Simulation summary

crystal & space group & system & theory & remark & substitution energy [eV] \\
\hline
monoclinic Ga$_{4}$Al$_{4}$AsSb$_{7}$ & Cm & Sn-on-Al substitution (site 4 of 4), 1-in-12 replacement & LAK & doubtful: it includes the strain energy of another functional's geometry & 1.1 \\
tetragonal Sc$_{2}$AuAg$_{3}$ & P4mm & Cd-on-Ag substitution (next to 5 Ag and 5 Sc), 1-in-12 replacement & r2SCAN-L & doubtful: it includes the strain energy of another functional's geometry & 0.1 \\
trigonal AuSb$_{4}$Te$_{7}$ & P$\bar{3}$m1 & Bi-on-Sb substitution (site 2 of 2), 1-in-12 replacement & PET-MAD-S 1.6 (machine-learned potential) & doubtful: it includes the strain energy of another functional's geometry & -0.3 \\
Pt3NiSe8 & R-3m & Co substituting for Pt, 1 in 12 & r²SCAN & doubtful: it includes the strain energy of another functional's geometry & 0.5 \\
orthorhombic V$_{3}$Pd$_{5}$ & Cmmm & Nb-on-vanadium substitution (next to 8 Pd and 4 V), 1-in-12 replacement & r2SCAN+D3(BJ)-ATM & - & -0.1 \\
tetragonal La$_{4}$Ni$_{3}$Bi$_{8}$ & P$\bar{4}$m2 & Sn-on-Bi substitution (site 2 of 4), 1-in-16 replacement & PET-MAD-S 1.6 (machine-learned potential) & - & 0.3 \\
Heusler NbNi$_{2}$Sn & - & In-on-Sn substitution, 1-in-8 replacement & DFT-LDA & doubtful: it includes the strain energy of another functional's geometry & -0.1 \\
Al4NP3 & R3m & As substituting for P (site 3 of 3), 1 in 12 & GGA-PBEsol & - & 0.5 \\
monoclinic In$_{6}$AlP$_{3}$As$_{4}$ & Cm & Sn-on-As substitution (site 4 of 4), 1-in-12 replacement & HSE & - & 0.5 \\
monoclinic HfSi$_{2}$ & C2/c & Al-on-Hf substitution, 1-in-10 replacement & GGA-PBEsol & - & 3.6 \\
BeHg5Te6 & Cm & Au substituting for Hg (site 1 of 3), 1 in 15 & PET-OMat-S+D3(BJ) (machine-learned potential) & - & 0.4 \\
6H-Ba$_{4}$Ta$_{2}$O$_{9}$ & P6$_{3}$/m & Bi-on-Ta substitution, 1-in-4 replacement & GGA-PBEsol & - & 7.6 \\
tetragonal PtS & P4$_{2}$/m & Zr-on-Pt substitution (site 1 of 3), 1-in-16 replacement & r²SCAN & - & -1.7 \\
zircon-type LuVO4 & I41/amd & In substituting for V, 1 in 6 & r²SCAN & - & 9.8 \\
Li8N2Te & I41md & P substituting for Te, 1 in 4 & PET-OMat-S+D3(BJ) (machine-learned potential) & - & 1.2 \\
orthorhombic Hf$_{2}$MoZn$_{2}$ & Cmmm & W-on-Mo substitution, 1-in-7 replacement & r²SCAN & - & 0.4 \\